First-principles data

r2SCAN+rVV10 predicts that one CH4 molecule in amorphous hydrogenated silicon carbide (a-SiC:H) containing 42 at.% hydrogen (Si40C44H60 model) (site of lowest insertion energy in one supercell, nearest atom of the unperturbed glass 2.35 Å from its center, tightest contact H–H 1.90 Å, thermal motion neglected) (remark: the glass is a bond-switching model) has a net Bader charge on the molecule of -0.02 e, an internuclear distance of the longest bond in the molecule of 1.093 Å, a largest shift in position of a host atom of 0.35 Å and a glass strain energy of 0.04 eV.
r2SCAN+rVV10 gives one CO2 molecule in organosilicate glass (SiCOH) with 25% of its bridges as Si-CH2-Si (Si32C16O48H32 model) (at one cell's bottleneck, in a ring of 8 Si and 8 O atoms, centred 2.13 Å from the nearest atom of the undisturbed glass, closest contact O to H 2.10 Å, at the transition state) (remark: the glass is a bond-switching model) a net Bader charge on the molecule of -0.04 e, an internuclear distance of the longest bond in the molecule of 1.170 Å, a largest shift in position of a host atom of 0.62 Å and a glass strain energy of 0.16 eV.
r2SCAN+rVV10 gives one CO molecule in a-SiCN:H with 21 at.% H (modeled as Si46N32C26H28) (transition state with closest guest–host pair C···H at 1.96 Å, in one cell's bottleneck centred 1.66 Å from the nearest atom of the glass without the guest) (remark: the glass is a bond-switching model; for the intact gas, which may also react with the glass; the gas reacts beyond the saddle) a net Bader charge on the molecule of -0.12 e, a separation of the bonded atoms in the molecule of 1.142 Å, a largest shift in position of a host atom of 1.47 Å and a glass strain energy of 0.38 eV.
r2SCAN+rVV10 gives one H2O molecule in vitreous SiO2 (static geometry at the minimum-energy site of one simulation cell, centre 1.93 Å from the closest atom of the guest-free glass, closest contact H···O = 1.65 Å) (remark: a learned potential made the glass) a net Bader charge on the molecule of -0.01 e, an internuclear distance of the longest bond in the molecule of 0.987 Å, a largest shift in position of a host atom of 0.50 Å and a glass strain energy of 1.19 eV.